DFT (r2SCAN) run on ScRhGa3 (Pm-3m), (210) surface finished: surface formation energy = 1.43 J/m^2